Q: What does r²SCAN+D3(BJ) give for a neutral missing Hg atom in ordered Mg0.5Hg0.5S [I-42d] (40-atom supercell, elemental reference states)?
A: The E_form is 3.7 eV.

Q: What does GGA-PBEsol give for a neutral missing N atom (site 5 of 6) in ordered Hf3.5Zr0.5N3 [Pm] (28-atom supercell, elemental reference states)?
A: The E_form is 3.8 eV.

Q: What does HSE give for neutral interstitial B in Ga1 Ir2 Ti1 [I4/mmm] (32-atom supercell, elemental reference states) (remark: doubtful: it includes the strain energy of another functional's geometry)?
A: The E_form is 1.8 eV.

Q: What does GGA-PBEsol give for neutral interstitial Ba in Ba8 Pt4 Sr1 [P-1] (26-atom supercell, elemental reference states)?
A: The E_form is 0.7 eV.

Q: What does GGA-PBEsol give for a neutral Pd antisite on the vanadium site (site 2 of 7) in Pd3 V13 [Amm2] (Pd-rich case, periodic cell with 32 atoms)?
A: The E_form is -0.6 eV.

Q: What does r²SCAN give for neutral interstitial Hg in Cd4 Hg2 S3 Se3 [Pmm2] (24-atom supercell, elemental reference states)?
A: The E_form is 1.9 eV.

Q: What does BLYP give for a neutral missing Cd atom in Cd2 Hg1 S2 Te1 [Imm2] (30-atom supercell, elemental reference states) (remark: doubtful: it includes the strain energy of another functional's geometry)?
A: The E_form is 2.2 eV.

Task: estimate the r²SCAN+D4 result for a neutral missing F atom (3-fold site) in Cs2 F5 O1 Sb1 [I4mm] (36-atom supercell, elemental reference states).
Answer: E_form 4.6 eV

Task: estimate the LDA result for neutral interstitial H in Co2 Si2 U1 [Fmmm] (30-atom supercell, elemental reference states) (remark: doubtful: it includes the strain energy of another functional's geometry).
Answer: E_form 0.1 eV

Q: What does HSE give for a neutral missing Ag atom (next to 6 Ag, 2 Au and 4 Pt) in Ag2 Au1 Pt1 [Pmm2] (32-atom supercell, elemental reference states) (remark: doubtful: it includes the strain energy of another functional's geometry)?
A: The E_form is 1.1 eV.

Task: estimate the TM result for neutral interstitial Zn in B2 O5 Sr1 Zn1 [C2] (27-atom supercell, elemental reference states) (remark: doubtful: it includes the strain energy of another functional's geometry).
Answer: E_form 2.3 eV

Q: What does r²SCAN give for a neutral S-on-Se antisite (site 3 of 3) in MgZn7S5Se3 [P3m1] (48-atom cell, from the pure elements)?
A: The E_form is -0.3 eV.

Task: estimate the TM result for a neutral Cu vacancy in NbVCu2Ge4 [P4mm] (32-atom cell, from the pure elements) (remark: doubtful: it includes the strain energy of another functional's geometry).
Answer: E_form 1.0 eV

Task: estimate the HSE result for a neutral missing Ti atom (site 1 of 2) in ordered Zr0.625Ti0.375N [Cmm2] (32-atom supercell, elemental reference states) (remark: doubtful: it includes the strain energy of another functional's geometry).
Answer: E_form 2.9 eV

Q: What does GGA-PBEsol give for a neutral missing Ga atom (site 2 of 7) in As6 Ga7 Sb1 [Cm] (42-atom supercell, elemental reference states)?
A: The E_form is 3.0 eV.

Task: estimate the WC result for a neutral Te antisite on the Se site in Ba1 Se2 Te1 [C2/c] (32-atom supercell, elemental reference states) (remark: doubtful: it includes the strain energy of another functional's geometry).
Answer: E_form 0.4 eV

Q: What does r²SCAN give for a neutral Br interstitial in TlCdSbBr6 [P312] (27-atom cell, from the pure elements)?
A: The E_form is 0.7 eV.

Task: estimate the HSE result for a neutral missing Zr atom in Ga1 Li1 Pt1 Zr1 [F-43m] (32-atom supercell, elemental reference states) (remark: doubtful: it includes the strain energy of another functional's geometry).
Answer: E_form 2.6 eV

Task: estimate the r²SCAN result for a neutral Co antisite on the Pt site (next to 6 Co, 2 Pt and 4 Ta) in Co4 Pt2 Ta1 Ti1 [Pmm2] (32-atom supercell, elemental reference states) (remark: doubtful).
Answer: E_form 0.7 eV

Q: What does r²SCAN give for neutral interstitial Na in Na1 S7 Si1 Y3 [P63] (24-atom supercell, elemental reference states)?
A: The E_form is 1.7 eV.

Task: estimate the HSE result for a neutral missing B atom (8-fold site) in B4 Rh3 Sc1 [P63/m] (32-atom supercell, elemental reference states) (remark: doubtful: it includes the strain energy of another functional's geometry).
Answer: E_form 2.3 eV

Task: estimate the HSE result for a neutral Zr vacancy in ZrTi3Au4 [P4mm] (32-atom cell, from the pure elements) (remark: doubtful: it includes the strain energy of another functional's geometry).
Answer: E_form 3.4 eV

Task: estimate the r²SCAN result for a neutral missing Cd atom (site 1 of 2) in ordered Cd0.4Hg0.4Zn0.2S [Cm] (50-atom supercell, elemental reference states) (remark: doubtful).
Answer: E_form 4.0 eV

Task: estimate the r²SCAN+D3(BJ) result for a neutral Sb antisite on the In site (site 2 of 3) in ordered In0.375Ga0.125Al0.5Sb [Pm] (32-atom supercell, elemental reference states) (remark: doubtful).
Answer: E_form 1.9 eV

Q: What does r²SCAN give for a neutral missing Y atom in O1 Sc1 Y3 [Pm-3m] (35-atom supercell, elemental reference states)?
A: The E_form is 2.0 eV.

Q: What does GGA-PBEsol give for a neutral Zn vacancy (site 2 of 3) in MgZn3S2Te2 [Pm] (32-atom cell, from the pure elements)?
A: The E_form is 2.4 eV.

Task: estimate the GGA-PBEsol result for a neutral missing Ga atom (5-fold site) in Cu6 Ga5 Hf3 [C2/m] (28-atom supercell, elemental reference states).
Answer: E_form 2.2 eV

Task: estimate the vdW-DF2 result for a neutral missing Ta atom (next to 8 Ta) in Ta5 Ti2 [I4/mmm] (Ta-rich case, periodic cell with 35 atoms) (remark: doubtful: it includes the strain energy of another functional's geometry).
Answer: E_form 1.9 eV

Q: What does r²SCAN+rVV10 give for a neutral Sb vacancy in Ni9Si2Sb [P4/mmm] (48-atom cell, from the pure elements)?
A: The E_form is 2.1 eV.

Q: What does r²SCAN give for a neutral La antisite on the Ir site in Ir3 La8 Se1 Te4 [R-3m] (32-atom supercell, elemental reference states)?
A: The E_form is 3.9 eV.

Q: What does r²SCAN give for neutral interstitial Sc in Pd5 S1 Sc1 [P4/mmm] (28-atom supercell, elemental reference states) (remark: doubtful)?
A: The E_form is -0.5 eV.

Q: What does GGA-PBEsol give for a neutral missing In atom (site 1 of 2) in Al3 Ga2 In2 Sb7 [P1] (28-atom supercell, elemental reference states)?
A: The E_form is 2.3 eV.